{"compound": "Ag2ScF5", "space_group": "Immm", "system": "at 1.5 GPa", "method": "HSE06+BSE", "binding energy E_b of the lowest-energy direct exciton [eV]": 1.363}